Computed values

r2SCAN+rVV10 predicts that the antipolar Pbca phase of HfO$_{2}$ with 12.5% cation-site V and 6.25% anion-site N substitution (relaxed lattice parameters and positions (zero stress), one Hf$_{28}$V$_{4}$O$_{60}$N$_{4}$ SQS, no configurational averaging) has an effective coordination number (ECN) of V of 3.7, an average bond length of V of 1.852 Å, an effective coordination number (ECN) of Hf of 6.8, an average bond length of Hf of 2.129 Å, an effective coordination number (ECN) of O of 3.4 and an average bond length of O of 2.119 Å.

r2SCAN+rVV10 gives monoclinic Hf$_{0.5}$Zr$_{0.5}$O$_{2}$ of space group P21/c doped with V at a 12.5% cation-site fraction and N at a 6.25% anion-site fraction (relaxed lattice parameters and positions (zero stress), one Hf$_{14}$Zr$_{14}$V$_{4}$O$_{60}$N$_{4}$ SQS, no configurational averaging) an effective coordination number (ECN) of V of 4.0, an average bond length of V of 1.810 Å, an effective coordination number (ECN) of Hf of 6.6, an average bond length of Hf of 2.122 Å, an effective coordination number (ECN) of Zr of 6.4 and an average bond length of Zr of 2.130 Å.